Within HSE, Ti on Si's site next to interstitial N in 4H-SiC in P63mc (4H polytype, charge 0, spin 1/2, on the quasi-cubic site of Si, about Cs symmetry, nucleus: C with 1 N at 1.34 Å, 2 Si at 1.85 Å and 1 Ti at 2.05 Å, 1.34 Å from the atom with the most spin) is found to have an isotropic ¹³C hyperfine coupling a of -16.0 MHz, an axial ¹³C hyperfine coupling b (A∥ = a + 2b) of 16.0 MHz, a net spin on the atom (in its Voronoi cell) of 0.144 electrons and a net p spin on the atom (in its PAW sphere) of 0.074 electrons.
Within PBEsol on HSE06 geometries, Zn on C's site in C in Fd-3m (charge 0, spin 1, about C2v symmetry, nucleus: C with 3 C at 1.49 to 1.50 Å and 1 Zn at 1.84 Å, with the most spin, mean of 2 alike) is found to have an isotropic ¹³C hyperfine coupling a of 20.1 MHz, an axial ¹³C hyperfine coupling b (A∥ = a + 2b) of 20.9 MHz and a net spin on the atom (in its Voronoi cell) of 0.344 electrons.